Computed values

hybrid DFT (HSE06) predicts that CuUGe(11-20) in P-6m2 (4.1-Å-thick slab) has an electronic DOS in a window of about ±0.2 eV centered on the Fermi energy of 0.638 states/eV per atom, a degree of spin polarisation around EF of 18.94 % and a largest single-site spin moment (m_max) of 2.587 Bohr magnetons.
DFT-PBEsol predicts that the (11-20) surface of V2AlN in P63/mmc (4.3 Å film) has an electronic DOS in a window of about ±0.2 eV centered on the Fermi energy of 0.746 states/eV per atom.
hybrid DFT (HSE06) predicts that GaAlTl2Se4 in I-42m has a directionally averaged hole effective mass (harmonic mean) of 0.544 mₑ.
hybrid DFT (HSE06) gives Ni4Ir in I4/m (remark: doubtful: it includes the strain energy of another functional's geometry) a formation energy from the elements of -0.01 eV atom⁻¹.
DFT (LDA) gives a (10-10)-oriented film of Al6Cu3Sr2 (~13 Å thick, indexed on the ordered crystal's axes) an electronic DOS in a window of about ±0.2 eV centered on the Fermi energy of 0.383 states/eV per atom.
PET-MAD-S 1.6 (machine-learned potential) gives Ti4Nb4Rh in I4/mmm (remark: doubtful: the cell is unstable against strain in DFT) an incompressibility of 134 GPa.
hybrid DFT (HSE06) predicts that Sr2BaS3 in C2/c has a lattice parameter a of 7.557 Å, a b lattice parameter of 13.09 Å, a lattice parameter c of 7.540 Å, a ρ_calc of 3.860 g/cm³, a mean nearest-neighbour (NN) spacing of 3.031 Å and an angle β between the conventional lattice vectors a and c of 109.4 °.
DFT (r2SCAN) gives Ba substituting for K in KNaSr2Cl6 in R3 (1 in 4) a lattice parameter a of 7.493 Å, a lattice parameter c of 19.26 Å, an average bond length at the dopant site (6 nearest neighbors) of 3.161 Å and an atomic volume change ΔΩ/Ω0 of 0.162 %.
DFT-PBEsol gives Zn2Hg2CdS5 in R3m (remark: doubtful: the gap is so narrow that the bands may be inverted) a directionally averaged hole effective mass (harmonic mean) of 0.157 mₑ.
hybrid DFT (HSE06) gives InZnCa in Pnma an electronic DOS in a window of about ±0.4 eV centered on the Fermi energy of 0.338 states/eV per atom.
DFT (r2SCAN) gives PtMg2Sr(001) in Cmcm (8.1-Å-thick slab) an electronic DOS in a window of about ±0.2 eV centered on the Fermi energy of 0.548 states/eV per atom.
DFT (r2SCAN) predicts that a neutral Pt vacancy (next to 2 S and 4 Se) in a sheet of Pt2SSe3 (24-atom cell) has a calculated widest band gap in the vicinity of the Fermi level of 0.425 eV and a calculated highest occupied to lowest unoccupied eigenvalue gap of 0.425 eV.
DFT (r2SCAN) gives BiIn2Sr(100) in Pmmn (9.7-Å-thick slab) a mean nearest-neighbour (NN) spacing of 3.152 Å, a geometric slab thickness excluding atomic radii of 7.454 Å and a shortest interatomic contact of 3.003 Å.
SOGGA predicts that AlRu2Sc3 in P4/mmm has an electronic DOS in a window of about ±0.2 eV centered on the Fermi energy of 0.509 states/eV per atom.
DFT-PBEsol gives AuPd3Fe(001) in C2/c (6.7-Å-thick slab) a net spin moment of 0.83 Bohr magnetons per atom.
DFT (LDA) predicts that neutral interstitial carbon (C_i) in Ti3B2 in P4/mbm (30 atoms per supercell) has an electronic DOS in a window of about ±0.4 eV centered on the Fermi energy of 0.874 states/eV per atom.